According to HSEsol, a sulfur-on-selenium substitution (S_Se) (next to 1 Mo and 2 Ti) in TiMo3Se3Te5 in No. 1 (1 of 6 replaced) (remark: doubtful: the average over energy may be far from the value at the Fermi level itself, and can even change the other way) has a DOS within ~0.4 eV of EF of 0.296 states/eV per atom.

According to r²SCAN, an osmium-on-iron substitution (Os_Fe) in Sc3Fe2Co7 in No. 166 (1 of 6 replaced) has a DOS within ~0.4 eV of EF of 0.799 states/eV per atom, a spin polarization ratio near the Fermi energy of -54.42 %, a net spin magnetic moment per cell of 39.34 μ_B and a highest spin moment of any atom of 2.713 μ_B.

According to GGA-PBEsol, a carbon-on-boron substitution (C_B) in Ti2TaB6 in No. 191 (1 of 18 replaced) has a DOS within ~0.4 eV of EF of 0.239 states/eV per atom.

At the TM level, Zr3Nb2Sn3 in No. 193 shows a DOS within ~0.4 eV of EF of 0.690 states/eV per atom.

According to HSE, a neutral platinum vacancy (V_Pt) in ZrIrPt2 in No. 123 (32 atoms per supercell) has a DOS within ~0.4 eV of EF of 0.420 states/eV per atom.

According to GGA-PBEsol, a copper-on-nickel substitution (Cu_Ni) in Y2NiZn in No. 225 (with 12.5% copper) has a DOS within ~0.4 eV of EF of 0.726 states/eV per atom.

According to HSE, a neutral tin antisite on the sulfur site (Sn_S) (next to 4 Hg and 2 Sn) in Sn2HgS3 in No. 139 (30 atoms per supercell) has a DOS within ~0.4 eV of EF of 0.186 states/eV per atom.

According to r²SCAN, a neutral rhodium antisite on the aluminum site (Rh_Al) in Hf3RhCoCuAl3 in No. 174 (27 atoms per supercell) has a DOS within ~0.4 eV of EF of 0.476 states/eV per atom.

According to GGA-PBEsol, a neutral silver vacancy (V_Ag) in CaYAgIn in No. 216 (32 atoms per supercell) has a DOS within ~0.4 eV of EF of 0.593 states/eV per atom.

According to GGA-PBEsol, an indium-on-palladium substitution (In_Pd) (next to 6 Pd, 1 Pt and 5 Sb) in PtPd3Sb in No. 12 (1 of 18 replaced) has a DOS within ~0.4 eV of EF of 0.648 states/eV per atom.

According to AM05, a neutral palladium vacancy (V_Pd) (site 3 of 5) in La3TiPd12 in No. 123 (32 atoms per supercell) has a DOS within ~0.4 eV of EF of 0.300 states/eV per atom.

At the HISS level, a calcium-on-yttrium substitution (Ca_Y) (next to 3 As and 3 Bi) in Y6As2SbBi3 in No. 2 (1 of 18 replaced) shows a DOS within ~0.4 eV of EF of 0.121 states/eV per atom.

At the HSE level, Mn substituting for Ni in CeNi2 in Fd-3m (1 in 16) shows a DOS within ~0.4 eV of EF of 0.811 states/eV per atom.

At the TM level, Si substituting for Ge (5-fold site) in LaNiGe3 in I4mm (1 in 15) shows a DOS within ~0.4 eV of EF of 0.278 states/eV per atom.

At the AM05 level, ScZnVO4 in No. 74 shows a DOS within ~0.4 eV of EF of 0.359 states/eV per atom, a spin polarization ratio near the Fermi energy of 95.04 % and a highest spin moment of any atom of 1.726 μ_B.

At the MS-PBEl level, a niobium-on-hafnium substitution (Nb_Hf) in HfCrPt6 in No. 123 (1 of 4 replaced) shows a DOS within ~0.4 eV of EF of 0.752 states/eV per atom, a spin polarization ratio near the Fermi energy of 47.48 %, a net spin magnetic moment per cell of 12.89 μ_B and a highest spin moment of any atom of 3.267 μ_B.

According to r2SCAN+D3(BJ)-ATM, a neutral nitrogen interstitial defect (N_i) in CaLa4Te5 in No. 87 (30 atoms per supercell) has a DOS within ~0.4 eV of EF of 0.492 states/eV per atom.

According to GGA-PBEsol, V2Cr2GaSe8 in No. 44 has a DOS within ~0.4 eV of EF of 0.442 states/eV per atom, a spin polarization ratio near the Fermi energy of -35.39 % and a highest spin moment of any atom of 2.321 μ_B.

According to r2SCAN+D3(BJ)+SOC, YGa2Sb in No. 123 has a DOS within ~0.4 eV of EF of 0.340 states/eV per atom.

At the DFT-LDA level, a neutral sulfur vacancy (V_S) (next to 1 Hf and 2 Nb) in SnHfNb2S8 in No. 10 (24 atoms per supercell) shows a DOS within ~0.4 eV of EF of 0.413 states/eV per atom.

According to GFN1-xTB (tight binding), TiZr2TaSe8 in No. 12 (remark: doubtful: it relaxed to a cell whose proportions differ from the given one's by over 8%) has a DOS within ~0.4 eV of EF of 1.067 states/eV per atom.

At the GGA-PBEsol level, a manganese-on-tungsten substitution (Mn_W) (14-fold site) in TaW7 in No. 200 (with 7.14% manganese) shows a DOS within ~0.4 eV of EF of 0.571 states/eV per atom.

At the GGA-PBEsol level, a molybdenum-on-antimony substitution (Mo_Sb) in Zr5Sb3S in No. 193 (1 of 12 replaced) shows a DOS within ~0.4 eV of EF of 0.596 states/eV per atom.

At the GGA-PBEsol level, a neutral oxygen vacancy (V_O) in YMn7O12 in No. 204 (40 atoms per supercell) (remark: not the ground state) shows a DOS within ~0.4 eV of EF of 0.487 states/eV per atom, a spin polarization ratio near the Fermi energy of -18.33 %, a net spin magnetic moment per cell of 53.38 μ_B and a highest spin moment of any atom of 3.725 μ_B.